DFT results

We ran r2SCAN on Au5Fe [C2/m, monoclinic] and found that its field gradient Vzz (Fe) is 3.26 ×10²¹ V/m² and its field gradient's asymmetry (Fe) is 0.90. We ran r2SCAN on Au2Pd2V [I4/mmm, tetragonal] and found that its field gradient Vzz (V) is 2.72 ×10²¹ V/m², its field gradient's asymmetry (V) is 0.64, its quadrupole coupling size (V) is 3.41 MHz, its highest NQR line (V) is 0.700 MHz, its field gradient Vzz (Pd) is -1.64 ×10²¹ V/m² and its field gradient's asymmetry (Pd) is 0.74. We ran r2SCAN on Ga4PbBaO8 [Imm2, orthorhombic] and found that its electrons per atom (filled shells, Ba 5p) is 5.9, its band centre from the valence band top (filled shells, Ba 5p) is -11.17 eV, its electrons per atom (filled shells, Pb 6s) is 1.8, its band centre from the valence band top (filled shells, Pb 6s) is -5.12 eV, its electrons per atom (filled shells, Pb 6p) is 0.9 and its band centre from the valence band top (filled shells, Pb 6p) is -2.82 eV. We ran HSE06 on Hf2PbBa3O9 [P-3m1, trigonal] and found that its calculated band gap is 4.48 eV.